Simulation summary

With r2SCAN+rVV10, we obtain for trisilylamine adsorbed on Si0.5Ge0.5(100)-(2×1), with one Cl on each dimer atom (molecular adsorbate, areal density 0.82 nm⁻²) (remark: one random arrangement of the alloy; at best metastable, as a reacted form is lower in r2SCAN+rVV10) a shortest nonbonded distance from adsorbate Si to surface Cl of 3.39 Å.